At the DFT-LDA level, Cl4PbSn in #12 shows a m_e* of 0.77 m₀.
At the LAK level, HgMg3STe3 in #25 (+0.5% uniaxial strain along [100]) shows a m_e* of 0.23 m₀.
According to mBJ, CsH2O4Sb in #4 has a m_e* of 1.03 m₀.
At the r2SCAN+rVV10 level, Ga2AlB3N6 in R3 (at 6 GPa) shows a m_e* of 0.37 m₀.
At the LDA+U level, Mg3O8Sn5 in #99 shows a m_e* of 0.60 m₀.
At the DFT (PBEsol) level, YSc2In2N5 in R3m shows a m_e* of 0.56 m₀.
At the DFT (PBE) level, O6Si2Sn in #21 (+1.5% biaxial strain in the (100) plane) shows a m_e* of 0.62 m₀.
According to DFT (PBE), BGaP2 in #24 has a m_e* of 0.29 m₀.
At the mBJ level, α-SnCN2H5I3 in #38 (-1.5% uniaxial strain along [010]) shows a m_e* of 0.32 m₀.
According to PBE+D3(BJ), MoSe6Te2W3 in #156 (+1.5% biaxial strain in the (0001) plane, other dimensions held) (remark: doubtful) has a m_e* of 0.70 m₀.
According to DFT-LDA, Hf4SO7 in P1 (-2% uniaxial strain along [010]) (remark: doubtful) has a m_e* of 0.97 m₀.
At the GLLB-SC level, a 2D sheet of SSeZr (-0.8% biaxial strain in its plane) shows a m_e* of 0.42 m₀.
According to DFT (PBE), HfO6Pb2Ti in #38 (remark: doubtful) has a m_e* of 0.70 m₀.
At the DFT (PBEsol) level, NbO4Y in #115 (remark: doubtful) shows a m_e* of 0.60 m₀.
According to vdW-DF-cx, Ge7SSe3Te3 in #8 has a m_e* of 0.17 m₀.
According to rSCAN, H in #65 (+0.75% shear strain between [010] and [100]) has a m_e* of 0.78 m₀.
According to r2SCAN meta-GGA, Sn3SiO8 in P2/m (at 20 GPa) has a m_e* of 0.30 m₀.
At the RPBE level, MgOSe in #146 shows a m_e* of 0.89 m₀.
At the r2SCAN meta-GGA level, La4LuO12Sc3 in #2 (+1.5% shear strain between [010] and [100]) shows a m_e* of 1.44 m₀.
According to DFT (PBE), Ge2HfO8Zr in #35 has a m_e* of 0.45 m₀.
At the GFN1-xTB (tight binding) level, ordered Hf0.25Ti0.75O2 in #6 (+2% biaxial strain in the (001) plane) (remark: doubtful: it relaxed to a cell whose proportions differ from the given one's by over 8%) shows a m_e* of 2.61 m₀.
According to r2SCAN+rVV10, SSeSn in #164 (+1.5% biaxial strain in the (0001) plane) has a m_e* of 0.33 m₀.
At the PBE+D3(BJ) level, I4SSb4Se3 in #6 (+1% uniaxial strain along [100]) shows a m_e* of 0.31 m₀.
At the PBEsol+D3 level, Ge2O8SiSn in #71 shows a m_e* of 0.25 m₀.